Simulation summary

r2SCAN run on Ba2 Cl1 H2 I1 O2 (P3m1, #156) finished: density of states effective mass for electrons = 0.46 m0, Nc at 300 K = 7.9e+18 cm⁻³, energy of the next conduction band above the lowest one = 0.81 eV, hole effective mass = 2.1 m0, valence-band density-of-states effective mass = 4.8 m0, Nv at 300 K = 2.6e+20 cm⁻³